hexagonal lanthanum sesquioxide in No. 164, Mn(La), charge -1, spin 5/2, about C3v symmetry, nucleus: La with 7 O at 2.35 to 2.81 Å, 5.52 Å from the atom with the most spin | HSE06 (remark: hardly checked against measurements for such a metal; the isotropic part lacks core polarization) | eigenvalue of the ¹³⁹La hyperfine interaction tensor with the smallest absolute value 0.38 MHz | middle eigenvalue of the ¹³⁹La hyperfine interaction tensor (ordered by absolute value) 0.38 MHz | principal ¹³⁹La hyperfine coupling of largest magnitude 0.91 MHz